Simulation summary

GFN1-xTB (tight binding) predicts that Ga2Al2NP3 [Cm, #8] has a volume per atom of 19.3 Å^3/atom.
LDA predicts that the (100) surface of CoPtGeSi [P2_1, #4] (9.5 Å film) (remark: doubtful: the k-mesh, or the interpolation on it, may be too coarse) has a density of states within about 0.2 eV of the Fermi energy of 0.520 states/eV per atom.
BLYP predicts that silicon-site gallium (9-fold site) in HfReSi [P-62m, #189] (11.1% Ga) has a density of states within about 0.4 eV of the Fermi energy of 0.368 states/eV per atom.
PBEsol predicts that Ga substituting for Zn in Zn3Al2S6 [R3] (1 in 9) (remark: doubtful: the moment doesn't fit the electron count, so bands are partly filled on this k-mesh) has a calculated width of the largest electronic gap close to E_F of 1.944 eV and a calculated occupied-unoccupied gap of 0.000 eV.
PBE gives a (110)-oriented slab of Li (about 10 Å thick, with Ag for the outermost Li) a work function φ of 3.91 eV.
r2SCAN+D3(BJ)-ATM gives a (10-10)-oriented slab of Pd3PtTe4 (about 7 Å thick) a density of states within about 0.2 eV of the Fermi energy of 0.463 states/eV per atom.
r2SCAN0 gives In2Ga2SbP3 [Cmm2, #35] (remark: doubtful: it includes the strain energy of another functional's geometry) an energy relative to the composition-weighted average of In4SbP3 and Ga4SbP3 in their P-43m forms of 23.86 meV/atom.
PBE gives Cs3Y3N2 [P-62m, #189] a cell parameter a of 7.059 Å and a unit cell dimension c of 7.444 Å.